Al4Ca (I4/mmm, #139); DFT (PBEsol); mean atomic volume 20.7 Å³/atom
Sn2BaO3 (Imma, #74); DFT (PBEsol); mean atomic volume 21.2 Å³/atom
MnMo2V6(010) surface (C2/m, #12), 4.3 Å film; DFT (PBEsol); DOS within ~0.2 eV of E_F 1.557 states/eV per atom
Ge7S2SeTe4 (Cm, #8), Sb atom occupying a Te lattice site (site 4 of 4), 1 in 12; DFT (PBEsol) (remark: doubtful: the cells may differ in a second way, such as a distortion that only some of them made, so their differences needn't come from the stated change); energy of substitution 0.86 eV
In6AlP2As5 (R3m); HSE06 hybrid DFT; E_form -0.38 eV/atom
SrIn2N2 (P63/mmc), (11-20) surface, 5.2 Å film; DFT (PBEsol); specific surface energy 1.27 J/m²
In4Ca2O7N (Cm, #8), close pair; HSE06 hybrid DFT (remark: doubtful); calculated max. energy gap near E_F 1.481 eV
AlAg2Ba, slab model of the (11-20) surface, about 11 Å thick (on the ordered crystal's own axes), with Cu for the outermost Ag; HSE06 hybrid DFT; calculated bandgap energy 0.00 eV
wolframite-type InVO4 (P2/c); HSE06 hybrid DFT; lattice constant a 4.723 angstrom; b 5.633 angstrom; c-axis lattice parameter 4.921 angstrom
GaTaO4 (C2/m), (110) surface, 10.8 Å film; HSE06 hybrid DFT; mean nearest-neighbour (NN) spacing 1.865 angstrom; slab thickness between the outermost nuclei 9.382 angstrom; shortest interatomic distance 1.786 angstrom
Ga2MgTe4(101) surface (I-42m, #121), 21.4 Å film; optB86b-vdW; IP 5.47 eV
AlFeGd3S7 (P6_3, #173), neutral vacancy on the S sublattice (site 3 of 3), 24-atom cell; r2SCAN meta-GGA; total spin moment per cell 48 Bohr magnetons; maximum local spin moment 6.991 Bohr magnetons
Ni2PtCo3Fe4(010) surface (Amm2, #38), 3.6 Å film; DFT (PBEsol); magnetic moment 1.90 Bohr magnetons per atom
AgNa2AsS4 (I-4, #82); SevenNet-l3i5 (machine-learned potential); E_form -0.54 eV/atom
AuYSi(10-10) surface (P-62m, #189), 12.0 Å film; r2SCAN meta-GGA; calculated bandgap energy 0.00 eV
RhTi2 (I4/mmm, #139), In atom occupying a Rh lattice site, 5.56% In; r2SCAN meta-GGA; lattice constant a 3.061 angstrom; c-axis lattice parameter 9.841 angstrom; ⟨d_NN⟩ (dopant site, 8-fold coordination) 2.766 angstrom; relative variation of the volume per atom 1.105 %
Ga9Ag3Sr (P-1, #2), neutral vacancy on the Ga sublattice (10-fold site), 26-atom cell; r²SCAN-L; DOS within ~0.4 eV of E_F 0.325 states/eV per atom
Zr2Cu2Zn (P4/mbm), neutral Zr vacancy, 30-atom cell; r2SCAN meta-GGA; average outward relaxation of the first-neighbor shell around the defect -0.176 angstrom; maximum change in position of a host atom 0.396 angstrom
ScYB4 (P6/mmm, #191), Zr atom occupying an Y lattice site, 1 in 9; vdW-DF3-opt2; DOS within ~0.4 eV of E_F 0.309 states/eV per atom
YNaP2O7 (P2_1, #4), Zn atom occupying a Na lattice site, 1 in 4; mTASK; total spin moment per cell 1 Bohr magnetons; maximum local spin moment 0.502 Bohr magnetons
Cu2O(100) surface (Cmcm, #63), 5.5 Å film; DFT (PBEsol); specific surface energy 1.03 J/m²
SnAu3Ba2Sb4 (C222, #21), Y atom occupying a Ba lattice site, 1 in 6; AM05 (remark: doubtful: it includes the strain energy of another functional's geometry); energy of substitution 1.24 eV
Sn2S2SeTe (Pm), sheet, 2 layers; rev-vdW-DF2; DOS within ~0.2 eV of E_F 0.230 states/eV per atom
Ti4BaS8 (R-3m, #166), Se atom occupying a S lattice site (site 1 of 2), 12.5% Se; HSE12s; DOS within ~0.4 eV of E_F 0.404 states/eV per atom
ordered MgGa2Sn0.5Ge0.5N4 (Amm2, #38); HSE06 hybrid DFT; Ge–neighbour distance averaged over the 4 closest atoms 1.887 angstrom
YPt4GaAl2 (R-3m), Si substituting for Ga, 1 in 4; r2SCAN meta-GGA (remark: doubtful); energy of substitution 0.12 eV
NiAs-type BaO (P63/mmc); HISS; calculated bandgap energy 4.44 eV [expt.: BaO (Fm-3m): band gap = 3.8 eV]
In2Mg6N (Fm-3m, #225); HSE06 hybrid DFT; DOS within ~0.4 eV of E_F 0.359 states/eV per atom
Ti3Ni2Au3 (P-62m), Hg substituting for Au, 1 in 9; DFT (PBEsol); energy of substitution 0.59 eV
CsCrSe2 (R3m); HSE06 hybrid DFT; Hill-averaged shear modulus G_H 28.04 GPa; VRH Young's modulus 69.71 GPa; C11 84.17 GPa; C12 25.48 GPa; C13 23.15 GPa; C33 95.79 GPa
Al6Ga2N7P (P3m1, #156), Pb atom occupying an Al lattice site (site 6 of 6), 1 in 18; HISS; DOS within ~0.4 eV of E_F 0.053 states/eV per atom
Hf2InN (P63/mmc), W substituting for Hf, 1 in 16; DFT (PBEsol); DOS within ~0.4 eV of E_F 0.361 states/eV per atom